Computed values

MEAM (force field) predicts that the (10-10) surface of Ti5Ni7 (space group P-3m1) (8.2 Å film) has an E_surf of 2.51 J m-2. HSE06 predicts that the (010) face of ordered CaGa1.5Al0.5 (space group Cm) (film thickness 9.0 Å) (remark: doubtful: it includes the strain energy of another functional's geometry) has an E_surf of 0.94 J m-2. r2SCAN predicts that the (001) face of Ag2TeO3 (silver tellurite) (space group P2_1/c) (film thickness 10.8 Å) has an E_surf of 0.39 J m-2. r2SCAN predicts that the (110) face of Mg2AuAg (space group Fm-3m) (film thickness 9.2 Å) has an E_surf of 0.94 J m-2. HSE06 predicts that the (001) face of MgV4S8 (space group F-43m) (film thickness 4.9 Å) (remark: doubtful: it includes the strain energy of another functional's geometry) has an E_surf of 0.25 J m-2. WC predicts that the (100) face of Ni3Ge (space group I4/mmm) (film thickness 3.6 Å) (remark: doubtful: it includes the strain energy of another functional's geometry) has an E_surf of 2.11 J m-2. HISS gives the (11-20) face of Ba2RhNi2 (space group R-3m) (film thickness 8.5 Å) (remark: doubtful: it includes the strain energy of another functional's geometry) an E_surf of 0.76 J m-2. PET-MAD-S 1.6 (machine-learned potential) predicts that the (100) surface of BaRuIrAs2 (space group I-4m2) (6.1 Å film) has an E_surf of 1.34 J m-2. MACE-MPA-0 (machine-learned potential) gives the (110) face of MoCr (space group Pm-3m) (film thickness 8.4 Å) an E_surf of 2.70 J m-2. BEEF-vdW gives the (11-20) face of MgHfAs2 (space group R3m) (film thickness 7.6 Å) (remark: doubtful: it includes the strain energy of another functional's geometry) an E_surf of 0.89 J m-2. r2SCAN+rVV10 gives the (010) surface of MnBiO4 (space group Cmmm) (6.7 Å film) (remark: doubtful: it includes the strain energy of another functional's geometry) an E_surf of 1.01 J m-2. r2SCAN predicts that the (100) face of ordered In0.4Al0.6P0.4As0.6 (space group C2) (film thickness 4.5 Å) has an E_surf of 1.22 J m-2. SevenNet-0 (machine-learned potential) predicts that the (11-20) surface of V4C3 (space group R-3m) (4.3 Å film) has an E_surf of 3.16 J m-2. HSE06 gives the (100) surface of LiEuO2 (space group Pnma) (5.6 Å film) (remark: doubtful: it includes the strain energy of another functional's geometry) an E_surf of 1.09 J m-2. PET-MAD-S 1.6 (machine-learned potential) gives the (0001) face of Pd3Cu (space group P6_3/mmc) (film thickness 6.7 Å) an E_surf of 1.56 J m-2. PBEsol predicts that the (001) surface of Zr4N5 (space group C2/m) (13.6 Å film) has an E_surf of 1.39 J m-2. vdW-DF-cx predicts that the (110) face of L21 Co2MnGa (film thickness 4.0 Å) (remark: doubtful: it includes the strain energy of another functional's geometry) has an E_surf of 2.66 J m-2. PBEsol predicts that the (100) face of ErFe2B2 (space group I4/mmm) (film thickness 7.1 Å) has an E_surf of 2.68 J m-2. HSE06 gives the (0001) surface of Fe3Pt (space group R-3m) (4.3 Å film) (remark: doubtful: it includes the strain energy of another functional's geometry) an E_surf of 2.02 J m-2. HISS gives the (311) surface of Pd3In (space group Pm-3m) (4.8 Å film) (remark: doubtful: it includes the strain energy of another functional's geometry) an E_surf of 1.41 J m-2. HISS predicts that the (100) face of MoCo3Ni4 (space group I4/mmm) (film thickness 5.2 Å) (remark: doubtful: it includes the strain energy of another functional's geometry) has an E_surf of 1.49 J m-2. BEEF-vdW predicts that the (10-10) face of Sc6ZnBi2 (space group P-62m) (film thickness 6.7 Å) (remark: doubtful: it includes the strain energy of another functional's geometry) has an E_surf of 0.98 J m-2. PBEsol gives the (010) face of CaScNi2Al4 (space group Amm2) (film thickness 10.0 Å) an E_surf of 1.64 J m-2. PET-OMat-S (machine-learned potential) predicts that the (100) surface of RbAgInCl6 (space group C2) (13.8 Å film) has an E_surf of 0.08 J m-2.